With HSE06 hybrid DFT, we obtain for a Si dangling bond (backed by two Si and one Ge, a model of the Pb1 centre) near the interface of SiO2 on Si0.5Ge0.5(001) strained to Si (1.0 Å into the Si0.5Ge0.5 from interface 1, total charge 0, reaction: Si• + HCl → Si-Cl + H) (remark: one path at one site in one model; not checked against measurements) an energy of the initial state with respect to the neutral dangling bond plus free HCl of 0.24 eV, a ΔE$_{FS}$ vs. DB⁰ + HCl(g) of 1.52 eV and a ΔE of reaction, isolated reactants to isolated products of 1.50 eV.